[r2SCAN+rVV10] Ti₅Al₂C₃(0001) with a Ti₂AlC(0001) overlayer: work of separation = 4.68 J/m², shortest distance across = 2.87 Å, contact potential = 0.537 eV
[r2SCAN+rVV10] In₂O₃(110) with a Ni₃Ge(110) overlayer (remark: this method failed a lab check: work of separation): work of separation = 2.73 J/m²